DFT results

Crystal  Case  Functional  Remark  Result
hydroxylated ZrO2(-111) in the monoclinic phase, with 4.5 bridging OH/nm²  tetrakis(dimethylamido)hafnium adsorbed on a full inhibitor layer of aniline (bound by aniline + OH* → C6H6N* + H2O; 2.3 per nm²), A = 1.33 nm² per cell  transition-state theory on ωB97M-V//r²SCAN+rVV10  not checked against measurements; it binds more strongly between the inhibitors; rates may be too high at low temperature; with estimated vibrations  activation energy of non-dissociative desorption at 250 °C (Arrhenius) 0.97 eV; log10 of the rate constant for non-dissociative desorption in s⁻¹ at 150 °C 7.5; log10 of the rate constant for non-dissociative desorption in s⁻¹ at 250 °C 9.7; log10 of the rate constant for non-dissociative desorption in s⁻¹ at 350 °C 11.2
MeNH2 adsorbed on bare Co(0001)  coverage 1.19 × 10¹⁴ cm⁻², molecular state  RPBE  -  closest bonding distance of adsorbate N to surface Co 2.18 Å
clean (110) surface of tungsten  tetrakis(dimethylamido)hafnium adsorbed on a full inhibitor layer of hexamethyldisilazane (bound by SiMe3(NHSiMe3) → Si2C6H18N* + ½ H2; 2.0 per nm²), A = 1.48 nm² per cell  optB88-vdW//r²SCAN+rVV10  not checked against measurements  ΔE_ads for the molecularly adsorbed state (negative = stable) -0.79 eV
Si(111) with H termination away from the reaction site  reaction Cl* + H* → HCl(g) (recombinative desorption) at two neighbouring top atoms (Si-Cl and Si-H), A = 1.15 nm² per surface cell  transition-state theory on r²SCAN+rVV10  this method missed its lab check on barriers; the saddle may be that of another motion  log10 of the rate coefficient for crossing the barrier, in s⁻¹, at 400 °C -9.2; log10 of the rate coefficient for crossing the barrier, in s⁻¹, at 600 °C -3.8; log10 of the rate coefficient for crossing the barrier, in s⁻¹, at 800 °C -0.4; log10 of the rate coefficient for crossing the barrier, in s⁻¹, at 1000 °C 2.0